DFT results

praseodymium(0001) [P63/mmc] deposited on titanium monosilicide (001) [Pnma] | r²SCAN+rVV10 | work of separation 2.72 J/m² | shortest nearest-neighbour distance across the interface 3.00 Å | contact potential difference V_CPD -0.587 eV
Pt6Si5(001) [P21/m] deposited on NbBO4(100) [I41/amd] | r²SCAN+rVV10 | shortest nearest-neighbour distance across the interface 1.70 Å | interface dipole Δ 0.0760 eV
platinum diphosphide (100) [Pa-3]/Mg2NF(001) [I41/amd] heterojunction | r²SCAN+rVV10 with HSE06 band edges | valence band offset (film relative to the substrate) 1.66 eV | conduction band offset (film relative to the substrate) -0.254 eV
antimony trisulfide (101) [Pnma] deposited on yttrium fluorosulfide (10-10) [P63/mmc] | r²SCAN+rVV10 | work of separation 0.504 J/m² | shortest nearest-neighbour distance across the interface 2.69 Å | interface dipole Δ 0.164 eV